Simulation summary

Calculations on AgZn3 (#25) with r2SCAN yield a ⟨q_Bader⟩(Ag) of -0.32 e and a ⟨q_Bader⟩(Zn) of 0.11 e.

Calculations on FeSbTe (#31) with r2SCAN yield an iron 3d occupation number per atom of 7.0, an occupied Fe 3d band centre relative to EF of -2.21 eV, an antimony 5s occupation number per atom of 1.7, an occupied Sb 5s band centre relative to EF of -9.67 eV, an antimony 5p occupation number per atom of 3.3 and an occupied Sb 5p band centre relative to EF of -3.52 eV.

Calculations on C3H2O4 (P41212) with r2SCAN+rVV10 yield a ⟨q_Bader⟩(C) of 1.47 e, a ⟨q_Bader⟩(H) of 0.14 e and a ⟨q_Bader⟩(O) of -1.17 e.

With r2SCAN+rVV10, we obtain for K2PuTe4U (#10) a shortest U–Te distance of 3.16 Å, a shortest Pu–Te distance of 3.17 Å and a shortest K–Te distance of 3.49 Å.

Calculations on AuBa2NNi (#123) with r2SCAN yield a modulus of elasticity in shear of 29.4 GPa, a modulus of elasticity of 76.3 GPa, a Poisson's ratio σ of 0.30, a crystal density of 7.64 g/cm3, a bulk modulus −V(∂P/∂V) of 60.6 GPa and an elastic anisotropy index Aᵁ of 1.4.

With r2SCAN+rVV10, we obtain for Tl3Pm2AcTe6 (C2/m) an effective hole mass along a direction tilted 4° from the normal to the a–b plane of 0.22 mₑ and a hole effective mass perpendicular to that direction of 0.27 mₑ.

With r2SCAN, we obtain for Sr2Pt3Zn4Sn (P-4m2) a modulus of elasticity in shear of 28.2 GPa, a modulus of elasticity of 76.6 GPa, a Poisson's ratio σ of 0.36, a crystal density of 9.34 g/cm3, a bulk modulus −V(∂P/∂V) of 87.9 GPa and an elastic anisotropy index Aᵁ of 0.15.

With r2SCAN, we obtain for NRu2Ta4 (#227) a mean Ta Bader volume of 13.8 Å³, a mean Ru Bader volume of 19.3 Å³ and a mean N Bader volume of 10.3 Å³.